Q: What does TM give for Pb substituting for Ta in Ta2Nb3Ru5 (P2/m) (1 in 6) (remark: doubtful: it includes the strain energy of another functional's geometry)?
A: The substitution energy is 1.82 eV.

Q: What does AM05 give for Hf_Mg in cubic Mg2Ge (1 in 16)?
A: The maximum spin magnetic moment on a single atom is 0.000 Bohr magnetons.

Q: What does MACE-MPA-0 (machine-learned potential) give for tetragonal Ta8Pd (I4/mmm) (remark: without LO-TO splitting)?
A: The top zone-centre optical mode is 151 cm^-1.

Task: estimate the mBEEF result for a (100)-oriented orthorhombic Ta3Pd surface (Cmmm) (6.9 Å film).
Answer: electron work function 4.04 eV

Task: estimate the r2SCAN meta-GGA result for monoclinic K2Rh2Se3S (Cm).
Answer: bulk modulus B 62 GPa

Task: estimate the optPBE-vdW result for a (010)-oriented orthorhombic ordered Ta0.6Nb0.4C surface (Immm) (8.9 Å film) (remark: doubtful: it includes the strain energy of another functional's geometry).
Answer: E_surf 1.69 J m-2

Task: estimate the MS1 result for Bi substituting for Pt in PtAg3 (Pm-3m) (1 in 8) (remark: doubtful: it includes the strain energy of another functional's geometry).
Answer: substitution energy -0.17 eV

Task: estimate the r2SCAN meta-GGA result for Au substituting for Ga in Heusler Co2MnGa (Fm-3m) (1 in 8).
Answer: substitution energy 1.85 eV